Q: What does DFT (r2SCAN) give for CsIn(HPO4)2 in P-1?
A: The wavenumber of the most intense infrared band is 3188 cm^-1, the intensity of the strongest infrared line is 1979 km/mol, the combined IR intensity of all vibrational modes is 12324 km/mol and the highest polar longitudinal optical phonon frequency is 3271 cm^-1.

Task: estimate the r²SCAN + spin-orbit coupling result for holes in Pd3P2S8 in P-3m1.
Answer: largest ratio of power factor to scattering time at room temperature 5.7 ×10¹⁰ W/(m K² s), largest ratio of power factor to scattering time at 600 K 13 ×10¹⁰ W/(m K² s) and largest ratio of power factor to scattering time at 900 K 18 ×10¹⁰ W/(m K² s)

Task: estimate the DFT (r2SCAN) result for triclinic KSmHP<sub>3</sub>O<sub>10</sub> in P-1, No. 2.
Answer: highest polar longitudinal optical phonon frequency 2867 cm^-1

Task: estimate the r²SCAN+U result for CsMnGa2(PO4)3·2H2O in C2/c.
Answer: average Cs vibrational frequency ω<sub>av</sub> 63 cm^-1, average Mn vibrational frequency ω<sub>av</sub> 191 cm^-1, average Ga vibrational frequency ω<sub>av</sub> 246 cm^-1, average H vibrational frequency ω<sub>av</sub> 1687 cm^-1, average P vibrational frequency ω<sub>av</sub> 647 cm^-1 and average O vibrational frequency ω<sub>av</sub> 498 cm^-1